Simulation summary

tetragonal BaZn2AlSn (I4mm) | DFT-r2SCAN | n(Sn 5s) per atom summed over filled states 1.6 | occupied Sn 5s band center relative to the Fermi level -7.34 eV | n(Sn 5p) per atom summed over filled states 3.8 | occupied Sn 5p band center relative to the Fermi level -2.26 eV
monoclinic Ac2TiVO6 (P21/c) | r2SCAN+U | n(V 3d) per atom summed over filled states 3.4 | mean energy of the filled vanadium 3d states measured from the valence band edge -1.60 eV | n(O 2p) per atom summed over filled states 4.8 | mean energy of the filled oxygen 2p states measured from the valence band edge -4.96 eV